Computed values

NbIr2Pt in P4/mmm by r2SCAN meta-GGA → Nb 4d PDOS per atom integrated over occupied states 4.1, Nb 4d-band center vs. EF (occupied states) -4.09 eV, Ir 5d PDOS per atom integrated over occupied states 7.9, Ir 5d-band center vs. EF (occupied states) -3.69 eV, Pt 5d PDOS per atom integrated over occupied states 8.8, Pt 5d-band center vs. EF (occupied states) -4.68 eV
monoclinic Ac2MnSbS6 in P21/c by r2SCAN meta-GGA → Mn 3d PDOS per atom integrated over occupied states 5.3, Mn 3d-band center vs. EF (occupied states) -3.02 eV, Ac 6d PDOS per atom integrated over occupied states 1.7, Ac 5f PDOS per atom integrated over occupied states 0.4, Ac 5f-band center vs. EF (occupied states) -2.56 eV, Sb 5s PDOS per atom integrated over occupied states 1.7
trigonal Ba2Zn2Ga2Cr7Sn2O22 in P-3m1 by r2SCAN+U → Sn 5p PDOS per atom integrated over occupied states 0.9, Sn 5p-band center vs. EF (occupied states) -4.90 eV, O 2p PDOS per atom integrated over occupied states 5.1, O 2p-band center vs. EF (occupied states) -3.66 eV
monoclinic La4CoN in C2/m by r2SCAN+rVV10 → La 5d PDOS per atom integrated over occupied states 2.0, La 5d-band center vs. EF (occupied states) -1.70 eV, La 4f PDOS per atom integrated over occupied states 0.2, La 4f-band center vs. EF (occupied states) -1.69 eV, Co 3d PDOS per atom integrated over occupied states 7.9, Co 3d-band center vs. EF (occupied states) -1.90 eV